Calculated properties

At the HSE06 level, Sr3AlSb3 (Cmce) shows a calculated bandgap energy of 1.03 eV. Experimentally, Sr3AlSb3 (Cmce) has a band gap of 0.7 eV.

At the r2SCAN+U+rVV10 shifted to the HSE06 gap level, LiTl₃Mn₂Cl₈ (P3̄m1, no. 164) shows an energy at which direct absorption first reaches 1 per micrometre of 4.91 eV, a calculated offset of the absorption onset above the band gap of 0.08 eV, an energy at which direct absorption first reaches 10 per micrometre of 5.35 eV, a direct contribution to the absorption coefficient at 589 nm of 0.00 per μm and an ideal PCE at 0.5 μm absorber thickness (direct transitions only) of 0.0 %.